DFT results

compound	case	theory	remark	built-in voltage (top electron barrier minus bottom, at zero displacement field) [V]
ferroelectric orthorhombic (Pca2_1) Hf0.5Zr0.5O2(111) sandwiched between short-circuited Rh(111) electrodes	6 cation planes thick, ordered alloy, fcc Rh strained to fit the film, abrupt single-domain model, polarization counted from cubic fluorite, with 1 O added for each outermost cation at its top interface	LDA on r²SCAN+rVV10 geometries	not checked against measurements; such voltages were far off in lab checks, mostly with the wrong sign	0.58
short-circuited W(110)/Hf0.5Zr0.5O2(001)/W(110) capacitor with a polar Pca2_1 film	8 cation planes thick, ordered alloy, bcc W strained to fit the film, abrupt single-domain model, polarization counted from cubic fluorite, with 1/2 O removed and 1/2 N added for each outermost cation at its top interface	LDA on r²SCAN+rVV10 geometries	not checked against measurements; such voltages were far off in lab checks, mostly with the wrong sign	-0.29